formula & system & method & remark & ΔE$_{B}$(Zr 3d) relative to the perfect crystal [eV] & Zr 3d BE shift due to initial-state effects, relative to the perfect lattice [eV] & final-state term of the Zr 3d CLS (referenced to the defect-free bulk) [eV] \\
\hline
m-ZrO$_{2}$ & Zr-site Al complexed with interstitial H (Al$_\text{Zr}$–H$_\text{i}$), charge -2, atom: Zr with 1 H at 1.96 Å and 7 O at 2.10 to 2.34 Å, 2.0 Å from the defect & r2SCAN ΔSCF & such values missed their lab check, which had only other elements & -0.72 & -0.53 & -0.19 \\